Computed values

bare GaAs(110) surface, surface Ga atom (bonded to 3 As, and to N of the adsorbate; 0.1 Å above the adsorbate-free surface's top heavy atom) beside the adsorbed product of the step SiH3(NiPr2) → SiH3* + NiPr2*, surface coverage 0.74 nm⁻² | r²SCAN ΔSCF on r²SCAN+rVV10 geometries (remark: its lab check passed, but had no case like this; the product may have lower forms) | Ga 2p3/2 CLS relative to the substrate component: -0.21 eV | Ga 2p3/2 core-level shift excluding final-state screening, relative to the same line of the substrate: -0.55 eV | final-state (screening) contribution to the Ga 2p3/2 binding energy shift from the substrate line: 0.34 eV
amorphous oxide of In and Ga in the atomic ratio 1:2, O atom (bonded to 2 In and 1 Ga at 1.77 to 2.11 Å), undefected host, quenched structure no. 7 | LAK on r²SCAN geometries (remark: such values missed their lab check; a learned potential made the glass; the sign means little, as η is near 1) | nuclear quadrupole coupling constant C_Q of ¹⁷O: -4.01 MHz
amorphous multicomponent oxide with In, Ga and Zn cations in a mole ratio of 1:4:1, O atom (neighbours Ga at 1.90 Å (which has 5 O), Zn at 1.99 Å (3 O), In at 2.20 Å (5 O), In at 2.22 Å (5 O); 2.56 Å from the defect) at interstitial H (charge -1; as H on metal; nearest metals Zn at 1.8 Å, In at 1.9 Å, Ga at 2.9 Å, Zn at 2.9 Å and In at 3.1 Å) | LAK on r²SCAN geometries (remark: such values missed their lab check; a learned potential made the glass; usually not the lowest form at this charge) | nuclear quadrupole coupling constant C_Q of ¹⁷O: 2.87 MHz | quadrupole asymmetry parameter η: 0.50
β-silicon nitride, Al–Si complex (Al_Si–Si_N), 3-fold Si-coordinated N site, mean distance 1.73 Å, total magnetic moment 1 μB for q = +3 and 0 μB for q = +2, metastable configuration for q = +3 | HISS (remark: it has rearranged away from the named sites; one charge is never the lowest (negative U); such values missed their lab check) | Franck–Condon relaxation energy in charge state +3 after a vertical transition from charge state +2: 0.93 eV | Huang–Rhys factor in charge state +3, starting from the geometry of charge state +2: 15 | energy of the effective phonon mode at charge +3, 1D configuration coordinate for the +3/+2 transition: 55 meV | Franck–Condon relaxation energy in charge state +2 after a vertical transition from charge state +3: 1.05 eV | Huang–Rhys factor in charge state +2, starting from the geometry of charge state +3: 15 | energy of the effective phonon mode at charge +2, 1D configuration coordinate for the +3/+2 transition: 61 meV